Calculated properties

formula	system	method	remark	vertical ionization energy [eV]	adiabatic ionization energy [eV]	vertical electron affinity [eV]	adiabatic electron affinity [eV]	anion vertical detachment energy [eV]
gaseous HfMe3	name: trimethylhafnium	CCSD(T)//ωB97X-D3(BJ)	not checked against measurements	6.58	6.27	0.55	0.68	0.67